First-principles data

## Ga6AuCa (space group P4/mmm, No. 123)
MACE-MPA-0 (machine-learned potential) results
formation enthalpy: -0.33 eV/atom

## Cu3ClI2 (space group Imm2, No. 44)
PBEsol+D3(BJ) results
electron effective mass: 0.19 m₀

## NiPdHf2Si4 (space group Pm, No. 6)
LDA results
density of states N(E) averaged over approximately EF ± 0.2 eV: 0.521 states/eV per atom

## AuCuZn2 (space group Pmmn)
PBEsol results
remark: without LO-TO splitting
highest optical phonon frequency at Γ: 205 cm⁻¹

## ScICl (space group P1, No. 1), (001) in-plane biaxial strain of +0.75%
r2SCAN+D3(BJ) results
a: 7.538 Å
cell length b: 7.648 Å
c-axis lattice parameter: 7.835 Å
ρ: 3.881 g/cm^3
⟨dNN⟩: 2.688 Å
shortest Cl–neighbor distance in the first coordination shell: 2.548 Å

## YSi2 (space group P6/mmm), +2% uniaxial strain along [0001], other dimensions held
LDA results
density of states N(E) averaged over approximately EF ± 0.2 eV: 0.576 states/eV per atom
Fermi-surface average of vF: 7.085 10⁵ m/s

## CuBrI (space group Cmc21, No. 36), under 4 GPa pressure
PBEsol+D3(BJ) results
density of states N(E) averaged over approximately EF ± 0.2 eV: 1.339 states/eV per atom

## Mn4NiIn5 (space group P4/mmm)
r2SCAN results
total magnetic moment per atom: 1.50 μB/atom

## C8H14O6Se2 (space group P-1), on the lattice of C8H14O6S2
HSE06+D3 results
⟨dNN⟩: 1.167 Å
Se-site bond distance averaged over the first neighbor shell: 1.683 Å

## CdGaFe6 (space group P4/mmm, No. 123)
HSE06 results
remark: doubtful: it relaxed to a cell whose proportions differ from the given one's by over 8%
calculated band gap: 0.00 eV

## RhNb2 (space group Fmmm, No. 69)
rev-vdW-DF2 results
remark: without LO-TO splitting
highest optical phonon frequency at Γ: 215 cm⁻¹

## MgPb2NSb (space group P4/mmm, No. 123)
PET-OMat-S (machine-learned potential) results
formation enthalpy: 0.04 eV/atom

## Pb5Si4C3 (space group Pm), at 1 GPa
r2SCAN results
mean atomic volume: 22.7 Å³/atom

## FeNi2 (space group P2/m, No. 10), shear strain of +3.6% between the [010] and [001] directions
optPBE-vdW results
density of states N(E) averaged over approximately EF ± 0.2 eV: 0.914 states/eV per atom
spin polarisation near the Fermi level: -62.42 %
max. atomic spin moment ms: 2.571 μB

## Al2InTlPo4 (space group P4/mcc, No. 124)
HSE06 results
mean atomic volume: 33.3 Å³/atom

## NbTaS4 (space group P2/m, No. 10)
optB88-vdW results
density of states N(E) averaged over approximately EF ± 0.2 eV: 0.574 states/eV per atom

## CoPd2 (space group Pnma)
PET-OMat-S (machine-learned potential) results
remark: without LO-TO splitting
highest optical phonon frequency at Γ: 222 cm⁻¹

## InCu2RhSc4 (space group R-3m, No. 166)
r2SCAN results
a: 4.698 Å
c-axis lattice parameter: 23.03 Å
ρ: 5.937 g/cm^3
⟨dNN⟩: 2.772 Å
shortest Cu–neighbor distance in the first coordination shell: 2.780 Å
maximum distance from Cu to its first-shell neighbors: 3.405 Å

## MgHg3S4 (space group R3m)
r2SCAN results
formation enthalpy: -0.55 eV/atom

## PdCoNi2Ge2 (space group P-6m2)
r2SCAN results
density of states N(E) averaged over approximately EF ± 0.2 eV: 0.707 states/eV per atom

## CaScAu (space group P-62m)
r2SCAN results
mean atomic volume: 24.5 Å³/atom

## CdHgZn3Se5 (space group Imm2), +3% biaxial strain in the (001) plane
PBEsol results
mean atomic volume: 25.2 Å³/atom

## Cs2InBiI6 (space group Fm-3m), -3% biaxial strain in the (111) plane
evGW0@PBEsol results
calculated band gap: 1.04 eV

## Zr4Fe7Ge6 (space group Im-3m)
SOGGA11 results
remark: doubtful
total magnetic moment per atom: 0.28 μB/atom

## GaIn4As5 (space group I-4, No. 82)
PET-OMat-S (machine-learned potential) results
Hill shear modulus: 27.07 GPa
E_VRH: 68.85 GPa
C11: 80.22 GPa
C12: 31.84 GPa
C13: 38.38 GPa
C33: 74.99 GPa

## strontium bromide (space group P63/mmc, No. 194)
vdW-DF3-opt2 results
formation enthalpy: -2.30 eV/atom
measured: SrBr2 (P4/n): formation enthalpy = -717.6 kJ/mol (298 K)

## AgPdSn (space group F-43m), on the lattice of AgAuSn
rSCAN results
density of states N(E) averaged over approximately EF ± 0.2 eV: 0.454 states/eV per atom
Fermi-surface average of vF: 9.769 10⁵ m/s

## Zn2Al2Au2Sc3 (space group Cm, No. 8)
vdW-DF3-opt2 results
formation enthalpy: -0.62 eV/atom

## phenanthrene (C14H10), under 3 GPa pressure
N12-SX results
calculated Eg^dir: 3.356 eV

## Ir2Nb3Ti3 (space group Pmm2, No. 25)
PET-OMat-S (machine-learned potential) results
lowest optical phonon frequency at Γ (imaginary shown as negative): 118.1 cm⁻¹

## C2H18CdN2O12S2 (space group P-1, No. 2), +1.6% biaxial strain in (001), no Poisson relaxation
HSE06+D3 results
calculated Eg^dir: 6.625 eV

## NiGeO3 (space group R32), R32 order with 75% unlike pairs
rigid-ion Morse (force field) results
mean atomic volume: 9.7 Å³/atom